DFT results

ThPd4Al8 (space group No. 139) / r2SCAN / density of states within about 0.4 eV of the Fermi level 0.319 states/eV per atom / shear modulus (Hill average) 76.84 GPa / Young's modulus (Hill average) 193.9 GPa / elastic constant C11 264.0 GPa / elastic constant C12 80.32 GPa / elastic constant C13 72.01 GPa
CaCo4O8 (space group No. 166), uniaxial strain ε = -1% along [0001] / PBEsol (remark: doubtful) / density of states within about 0.4 eV of the Fermi level 0.559 states/eV per atom
Ta2Mo2S5Se3 (space group No. 6) / PBE+D3(BJ) (remark: doubtful) / density of states within about 0.4 eV of the Fermi level 0.461 states/eV per atom
Ti5Si3 (space group P63/mcm) / LDA / density of states within about 0.4 eV of the Fermi level 0.674 states/eV per atom
NiSe2 (space group No. 205), +3% biaxial strain in (111), no Poisson relaxation / LDA / density of states within about 0.4 eV of the Fermi level 0.656 states/eV per atom
Bi (space group Im-3m) / PW91 / density of states within about 0.4 eV of the Fermi level 0.681 states/eV per atom
NbSn3S8 (space group No. 65), at a pressure of 1.5 GPa / PBEsol / density of states within about 0.4 eV of the Fermi level 0.420 states/eV per atom
Hf5Zr2N7 (space group C2/m) / LDA / density of states within about 0.4 eV of the Fermi level 0.308 states/eV per atom
HfW2MoO8 (space group P2/m) / r2SCAN / density of states within about 0.4 eV of the Fermi level 0.365 states/eV per atom
MnCoB (space group No. 62), keeping the MnCoP lattice / PBEsol / density of states within about 0.4 eV of the Fermi level 0.831 states/eV per atom / spin polarisation near the Fermi level -4.78 % / largest spin moment on one atom 3.046 μB
Ti2SiGe3 (space group No. 20) / WC / density of states within about 0.4 eV of the Fermi level 0.366 states/eV per atom
Cu2CdSnO4 (space group No. 164) / PBEsol+U / density of states within about 0.4 eV of the Fermi level 0.365 states/eV per atom / spin polarisation near the Fermi level -29.50 % / largest spin moment on one atom 0.217 μB
AuCuSn2 (space group No. 146) / PBE / density of states within about 0.4 eV of the Fermi level 0.370 states/eV per atom
Cu3Au-type ScPt3 / WC / density of states within about 0.4 eV of the Fermi level 0.606 states/eV per atom
CoNiSi4 (space group No. 166), (0001) plane strained biaxially by -2.4% / r2SCAN+rVV10 / density of states within about 0.4 eV of the Fermi level 0.167 states/eV per atom
TaReSe4 (space group No. 164), at a pressure of 6 GPa / SCAN / density of states within about 0.4 eV of the Fermi level 0.679 states/eV per atom
CoAgCuPd (space group No. 156) / PBE / density of states within about 0.4 eV of the Fermi level 0.793 states/eV per atom / spin polarisation near the Fermi level -57.67 % / largest spin moment on one atom 1.821 μB
HfTa3Cr2C6 (space group No. 5), opposite spins on successive (001) layers / PBEsol / density of states within about 0.4 eV of the Fermi level 0.439 states/eV per atom / largest spin moment on one atom 1.822 μB / energy relative to the ferromagnetic start 46.87 meV per Cr atom
ZnIn2P2I2 (space group R3m) / LDA / density of states within about 0.4 eV of the Fermi level 0.301 states/eV per atom
TaSi5C6 (space group No. 156) / r2SCAN / density of states within about 0.4 eV of the Fermi level 0.137 states/eV per atom
TiNb3Co8 (space group P-4m2), -1% biaxial strain in the (001) plane / PBE / density of states within about 0.4 eV of the Fermi level 1.525 states/eV per atom / spin polarisation near the Fermi level -10.49 % / largest spin moment on one atom 0.428 μB / energy relative to the unstrained cell 2.882 meV/atom / mean in-plane stress, positive in tension -3.678 GPa
PdSe2 (space group No. 205), (110) plane strained biaxially by +0.75% / optB86b-vdW / density of states within about 0.4 eV of the Fermi level 0.584 states/eV per atom
Pt2Ge (space group Pnma) / PBE / density of states within about 0.4 eV of the Fermi level 0.237 states/eV per atom
Ta6O13 (space group No. 12), (001) plane strained biaxially by +2.4% / rSCAN / density of states within about 0.4 eV of the Fermi level 0.294 states/eV per atom